DFT-LDA gives tetragonal (P42/nmc) Hf₀.₅Zr₀.₅O₂ with uncompensated O vacancies on 3.12% of the O sites (epitaxial constraint: polar phase (111), biaxial strain +2%, orientation of lowest energy for this phase, 1 SQS, Hf₁₆Zr₁₆O₆₂) (remark: the same calculation in r2SCAN+rVV10 missed its lab check; the tetragonal cell is distorted, and is tetragonal only on average) an average clamped static dielectric constant of 34.3, an out-of-plane static dielectric constant (constant strain, fourfold axis ~55° from the surface normal) of 36.0, a smallest principal component of the clamped static dielectric tensor of 20.2, a median principal value of the static relative permittivity tensor, constant strain of 37.4 and a largest principal low-frequency dielectric constant, clamped (fixed strain) of 45.3.
rev-vdW-DF2 predicts that IrO(hfac) on Ir(111) (hfac: hexafluoroacetylacetonate) has a length of the longest C-F bond within the adsorbed species of 1.36 Å.
hybrid DFT (HSE06) gives B substituting for Ga (BGa) in zinc-blende GaSb (neutral charge state) an onsite force constant Φ_ii of the boron atom along any direction of 8.9 eV/Å².
PBEsol on HSE06 geometries gives a C–As defect pair (Cᵢ–As_{Si}) in 4H-SiC (4H polytype, charge 0, spin 1/2, on the hexagonal site of Si, about Cs symmetry, nucleus: C with 1 C at 1.40 Å, 1 As at 1.77 Å and 3 Si at 1.98 to 2.22 Å, part of the defect and with the most spin) an A_iso(¹³C) of 29.0 MHz, a dipolar part of the ¹³C hyperfine interaction, (A∥ − A_iso)/2 of 39.1 MHz and a Voronoi atomic spin population ρ of 0.423 electrons.
r2SCAN+rVV10 predicts that SiMe3Cl adsorbed on fluorinated bixbyite In2O3(111), with 3.4 bridging F per nm² (intact molecule, surface coverage 0.56 nm^-2) (remark: at best metastable, as a reacted form is lower in r2SCAN+rVV10) has a shortest bond from adsorbate Cl to surface In of 2.80 Å, a largest Δd(Si-Cl) on adsorption of 0.072 Å and a largest Δd(Si-C) on adsorption of -0.010 Å.
B3LYP-D4/C-PCM gives the aqueous cleavage of the Si-Br bond of Si(SiH3)3-Br (a cluster model of silicon after a halogen's etch) by water (helped by HF) (3 further explicit waters, etchant at 1 mol/L, associative path) (remark: this method missed its lab check; rough, as its top isn't a saddle) a Gibbs energy change at 25 °C on going from the structure at the foot of the ωB97M-V barrier to the one at its top of 37.6 kJ mol⁻¹.
ωB97X-V gives the transition state for gas-phase oxidative addition of Si₂H₆ to Mo(CO)₅ to give Mo(SiH₃)₂(CO)₅ (singlet PES) an imaginary-mode wavenumber (magnitude) of 144 cm^-1 and an overall charge on the first reactant's atoms by Hirshfeld (stockholder) partitioning of -0.03 e.
harmonic transition-state theory on RPBE//rev-vdW-DF2 gives SiH₂CH₃(ads) → SiHCH₃(ads) + H(ads) on Si-terminated NbSi₂(10-12) (remark: further bonds break past the saddle) a decadic logarithm of the forward rate coefficient in s⁻¹ at 200 °C of 13.0, a decadic logarithm of the forward rate coefficient in s⁻¹ at 300 °C of 13.0, a decadic logarithm of the forward rate coefficient in s⁻¹ at 400 °C of 13.0 and a base-10 logarithm of the per-site reverse rate constant in s⁻¹ at 300 °C and unit coverages of 9.7.
PBEsol on r2SCAN+rVV10 geometries gives perovskite-structured CdHfO₃ (unstressed R3c structure, pseudo-cubic axes ordered a ≤ b ≤ c) (remark: not checked against measurements) an average BEC of Cd along a of 2.46 e, a site-averaged b-axis Born effective charge of cadmium of 2.46 e, an average c-axis Born charge of cadmium of 2.46 e, an average BEC of Hf along a of 5.68 e, a site-averaged b-axis Born effective charge of hafnium of 5.68 e and an average c-axis Born charge of hafnium of 5.68 e.
RPBE//rev-vdW-DF2 predicts that MoO₂(C₂H₄)Cl adsorbed on the Mo (110) facet (remark: the same calculation in rev-vdW-DF2 missed its lab check) has a formation energy E_f with respect to solid molybdenum and gaseous CH₄, HCl, H₂O and H₂ of -0.60 eV.
r2SCAN+rVV10 gives a 3-layer stack of BN in Ab Ca Ac stacking (stacking sequence read from the bottom up, capital letters denote anions) (remark: not checked against measurements) a binding energy per interface between layers of 20.68 meV/Å^2, an electrostatic potential step Δφ across the slab (vacuum above minus below) of -119.6 mV and a 2D sheet polarization normal to the plane (positive toward the top) of -1.059 pC/m.
HISS gives interstitial H near the interface of Al2O3 on As-terminated In0.5Ga0.5As(001) (in In₀.₅Ga₀.₅As, 1.6 Å from interface 2 (lower As-terminated In₀.₅Ga₀.₅As(001) face/Al₂O₃), bonded to 1 As for q = +1 and 1 As for q = -1) (remark: one site in one model; its depth differs with its charge; the same calculation in HSE06 missed its lab check) a +1/-1 CTL relative to the In₀.₅Ga₀.₅As VBM of 0.69 eV.
r2SCAN+rVV10 gives t-HfO₂:Mg (P42/nmc) with 3.12% Mg on the cation sublattice and 1.56% charge-compensating V_O on the O sublattice (epitaxial constraint: polar phase (111), biaxial strain -2%, orientation of lowest energy for this phase, 1 SQS, Hf₃₁MgO₆₃) (remark: not checked against measurements; the tetragonal cell is distorted, and is tetragonal only on average) a mean high-frequency relative permittivity of 4.67.
detailed balance with unit sticking on optB88-vdW//rev-vdW-DF2 gives CH₂NH/RhAl(110) with mixed Al/Rh termination (remark: the same calculation in rev-vdW-DF2 missed its lab check on binding energies) a log₁₀ of the desorption rate coefficient in s⁻¹ at 200 °C of 4.3, a log₁₀ of the desorption rate coefficient in s⁻¹ at 300 °C of 6.6 and a log₁₀ of the desorption rate coefficient in s⁻¹ at 400 °C of 8.2.
r2SCAN ΔSCF on HSE06 geometries predicts that a Ga atom (bonded to 4 As at 2.45 to 2.46 Å; 7.8 Å into the GaAs from the interface) in a stack of fully strained Al₀.₂₅Ga₀.₇₅As on (001) GaAs (remark: atoms' shifts narrowly missed their lab check; one small model of the interface; the alloy is an ordered stand-in) has a Ga 2p binding energy shift relative to the average inside the GaAs layer of 0.00 eV.
DFT (r2SCAN) gives an O atom (bonded to 2 Ga; 2.82 Å from the defect) at an O vacancy (charge +2; the missing O was bonded to 3 Ga; nearest metals Ga at 2.4 Å, Ga at 2.5 Å, Ga at 2.6 Å, Ga at 2.8 Å and Zn at 3.0 Å) in amorphous gallium-zinc oxide (2:1 Ga:Zn) (remark: such values missed their lab check; a learned potential made the glass; includes a lasting rearrangement of the glass) a ¹⁷O C_Q of -5.18 MHz and a η (EFG) of 0.84.
HSE06-D3(BJ)//r2SCAN+rVV10 predicts that the reaction Hf* + 4 F* + Zn(C2H5)2(g) → Hf vacancy + HfF3(C2H5)(g) + ZnF(C2H5)(g) at a top Hf atom (originally bonded to 6 F) on amorphous HfF4 (1.39 nm² cell) (remark: r2SCAN+rVV10 missed its lab check on which materials etch; one site of one small amorphous model) has an overall ΔE per removed atom of 3.74 eV.
detailed balance with unit sticking on rev-vdW-DF2 predicts that surface-bound AlH(CH₃)₂ on aluminum-terminated RuAl(100) (remark: this method missed its lab check on binding energies) has a log₁₀ of the desorption rate coefficient in s⁻¹ at 200 °C of -1.8, a log₁₀ of the desorption rate coefficient in s⁻¹ at 300 °C of 1.7 and a log₁₀ of the desorption rate coefficient in s⁻¹ at 400 °C of 4.2.
LC-ωPBE-D3(BJ)/SMD//B3LYP-D4 gives the aqueous cleavage of the Si-O bond of Si(OH)2F-OSiH3 (a cluster model of SiO2) by acid hydrolysis with H3O⁺ (2 further explicit waters, etchant at 1 mol/L, associative path) (remark: this method missed its lab check; probably too high, as the hydronium must stay beside the bond) a ΔG(separated reactants → reactant complex) at 25 °C of 22.8 kJ mol⁻¹, a Gibbs free energy difference ΔG at 25 °C of transition state 1 (Si-O formation accompanied by H transfer) with respect to the sum of the isolated reactants of 81.8 kJ mol⁻¹, a free-energy difference at 25 °C (first intermediate, an adduct, minus separated reactants) of 74.9 kJ mol⁻¹, a ΔG of the second intermediate vs. separated reactants (adduct, 25 °C) of 76.5 kJ mol⁻¹, a ΔG‡ for Si-O bond cleavage via TS3 measured from the separated reactants at 25 °C of 79.9 kJ mol⁻¹ and a Gibbs free energy of the product complex relative to the separated reactants at 25 °C of 49.9 kJ mol⁻¹.
r2SCAN+rVV10 gives the removal of one surface atom as H2O(g) on otherwise clean, siloxane-terminated (0001) surface of α-quartz SiO₂ at an adsorbed HBr coverage of 1.4 nm⁻² (1.44 nm² supercell) (remark: not checked against measurements; a rebuilt layer, which a real surface needn't reach; an upper bound) an energy required for removal at the least strongly held site found, any ligands being taken from the surface of 5.19 eV.
transition-state theory on rev-vdW-DF2//r2SCAN+rVV10 (no better than guessing on published processes) predicts that the initial uptake of bis(ethylcyclopentadienyl)ruthenium after the inhibitor 1-hexyne (100 Pa; a full layer wherever it stays) on bare Ru(0001) versus amorphous Si₃N₄ with surface densities of 4.3 nm⁻² NH₂ and 4.3 nm⁻² NH (precursor partial pressure 10 Pa) (remark: this method missed its lab check on sticking probabilities; first steps on ideal surfaces, not a film's selectivity; one patch of a glass that a learned potential made; the slab has a lower form; this approach missed its lab check on selectivity; uptake on Ru(0001) is rough; uptake on Si3N4 is rough) has a base-10 logarithm of the uptake rate on Ru(0001) relative to Si₃N₄ at 150 °C of -39.6, a base-10 logarithm of the uptake rate on Ru(0001) relative to Si₃N₄ at 250 °C of -32.1 and a base-10 logarithm of the uptake rate on Ru(0001) relative to Si₃N₄ at 350 °C of -26.9.
optB88-vdW//r2SCAN+rVV10 predicts that the reaction Hf(NMe2)4 → HfC8H24N4(H)* (in which the surface's O-H bond parts, with what it took from the surface in brackets; Hf(NMe2)4 = tetrakis(dimethylamido)hafnium) at a full inhibitor layer of pyrrole (bound by pyrrole + OH* → C4H4N* + H2O; 3.3 per nm²), less one molecule per cell, on amorphous HfO2 with 6.7 OH per nm² (1.19 nm² cell) (remark: not checked against measurements; from a constrained structure, not a true saddle; one patch of a glass that a learned potential made) has an E_TS relative to the separated reactants of -1.72 eV and a ΔE_TS = E_TS(with inhibitor) − E_TS(without inhibitor), best site on each surface of 0.56 eV.
RPBE//rev-vdW-DF2 gives the reaction CHNH* → CH* + NH* on Ru/Si-terminated CsCl-type RuSi(110) a forward barrier E_a,fwd, referenced to the adsorbed reactant of 1.48 eV.
DFT (r2SCAN) gives Mo substituting for Cu (MoCu) in Cu₂O [#224] (remark: the spin is unsure) an unpaired electron count at charge +1 of 2, an unpaired electron count at charge 0 of 1, an unpaired electron count at charge -1 of 0.0, a μ_Mo in the PAW sphere at defect charge state q = +1 of 1.34 μ_B and a μ_Mo in the PAW sphere at defect charge state q = 0 of 0.68 μ_B.